Calculations on Ti2SeS (Pmc21) with LDA yield a formation energy from the elements of -1.47 eV per atom.